Simulation summary

## gas-phase dissociation SiMe2(OSiMe3)⁺ → SiMe(OSiMe3) + CH3⁺
ωB97M-V//ωB97X-D3(BJ) results
remark: not checked against measurements
0 K dissociation energy: 6.31 eV

## the gas-phase dissociation Ir(EtCp)2⁻ → Ir(EtCp)⁻ + EtCp
ωB97M-V//ωB97X-D3(BJ) results
remark: not checked against measurements
0 K dissociation energy: 4.03 eV

## the gas-phase dissociation Al(OH2)⁺ → Al + H2O⁺
ωB97M-V//ωB97X-D3(BJ) results
remark: not checked against measurements
0 K dissociation energy: 7.97 eV

## the gas-phase dissociation MoF5Cl⁺ → MoF5 + Cl⁺
ωB97M-V//ωB97X-D3(BJ) results
remark: not checked against measurements
0 K dissociation energy: 3.34 eV

## gas-phase dissociation TaCl4(NSi2H6)⁺ → TaCl4 + NSi2H6⁺ (rearranged)
ωB97M-V//ωB97X-D3(BJ) results
remark: not checked against measurements
0 K dissociation energy: 0.20 eV

## the gas-phase dissociation AlPhCl⁻ → AlCl + Ph⁻
ωB97M-V//ωB97X-D3(BJ) results
remark: not checked against measurements
0 K dissociation energy: 2.48 eV

## unimolecular decomposition of the free TiF$_{2}$Cl cation to Cl + TiF$_{2}$⁺
ωB97M-V//ωB97X-D3(BJ) results
remark: not checked against measurements
0 K dissociation energy: 3.21 eV

## the gas-phase dissociation Ge(SiH3)3⁺ → Ge(SiH3)2 + SiH3⁺
ωB97M-V//ωB97X-D3(BJ) results
remark: not checked against measurements
0 K dissociation energy: 3.26 eV

## gas-phase dissociation TiCl3(OMe)⁻ → TiCl3⁻ + OCH3
ωB97M-V//ωB97X-D3(BJ) results
remark: not checked against measurements; unsure, as CCSD(T) disagrees
0 K dissociation energy: 4.07 eV

## gas-phase dissociation BH(OiPr)⁻ → BH⁻ + OiPr
ωB97M-V//ωB97X-D3(BJ) results
remark: not checked against measurements
0 K dissociation energy: 5.12 eV

## gas-phase dissociation GeH2F⁺ → GeH2⁺ (as loosely held pieces) + F
ωB97M-V//ωB97X-D3(BJ) results
remark: not checked against measurements
0 K dissociation energy: 4.67 eV

## the gas-phase dissociation Si(iBu)F3⁺ → SiF3 + iBu⁺ (rearranged)
ωB97M-V//ωB97X-D3(BJ) results
remark: not checked against measurements
0 K dissociation energy: 0.29 eV

## CO neutral loss (Ir(SiH$_{3}$)(CO)$_{4}$⁻ → Ir(SiH$_{3}$)(CO)$_{3}$⁻, gas phase)
ωB97M-V//ωB97X-D3(BJ) results
remark: not checked against measurements
0 K dissociation energy: 0.09 eV

## F⁻ formation from gas-phase RuHF$_{3}$⁻ by neutral loss of RuHF$_{2}$
ωB97M-V//ωB97X-D3(BJ) results
remark: not checked against measurements
0 K dissociation energy: 3.01 eV

## gas-phase dissociation SiMe2(NH2)2⁺ → SiMe(NH2)2 + CH3⁺
ωB97M-V//ωB97X-D3(BJ) results
remark: not checked against measurements
0 K dissociation energy: 5.29 eV

## gas-phase dissociation Mg(OH)(OMe)⁻ → Mg(OMe) + OH⁻
ωB97M-V//ωB97X-D3(BJ) results
remark: not checked against measurements
0 K dissociation energy: 3.21 eV

## gas-phase dissociation Hf(NMe2)2(OEt)⁺ → Hf(NMe2)(OEt)⁺ + NMe2
ωB97M-V//ωB97X-D3(BJ) results
remark: not checked against measurements
0 K dissociation energy: 4.20 eV

## gas-phase dissociation As(OMe)⁻ → As + OCH3⁻
ωB97M-V//ωB97X-D3(BJ) results
remark: not checked against measurements
0 K dissociation energy: 2.11 eV

## the gas-phase dissociation TaF5(py)⁺ → TaF4(py) + F⁺, py: pyridine
ωB97M-V//ωB97X-D3(BJ) results
remark: not checked against measurements
0 K dissociation energy: 13.44 eV

## anion dissociation (MoF$_{4}$Cl⁻ → MoF$_{4}$⁻ + Cl, gas phase)
ωB97M-V//ωB97X-D3(BJ) results
remark: not checked against measurements
0 K dissociation energy: 3.81 eV

## F⁻ formation from gas-phase NbF$_{3}$Cl$_{2}$⁻ by neutral loss of NbF$_{2}$Cl$_{2}$
ωB97M-V//ωB97X-D3(BJ) results
remark: not checked against measurements
0 K dissociation energy: 4.34 eV

## gas-phase dissociation Rh(hfac)(C2H4)2⁻ → Rh(C2H4)2 + hfac⁻, hfac: hexafluoroacetylacetonato
ωB97M-V//ωB97X-D3(BJ) results
remark: not checked against measurements
0 K dissociation energy: 1.52 eV

## removal of a neutral OH fragment from MoCl(OH)⁺ in vacuum to leave MoCl⁺
ωB97M-V//ωB97X-D3(BJ) results
remark: not checked against measurements
0 K dissociation energy: 4.13 eV

## gas-phase dissociation HfCl3(OMe)⁺ → HfCl3⁺ + OCH3
ωB97M-V//ωB97X-D3(BJ) results
remark: not checked against measurements
0 K dissociation energy: 2.50 eV